Computed values

Compound, System, Theory, Remark, Computed VBM–CBM gap (counting any defect levels) [eV]
wurtzite AlN with O on 6.25% of the anion sites and compensating vacancies on 2.08% of the cation sites, "stress-free, Al47N45O3 cell", HSE06, this method missed its lab check, 4.64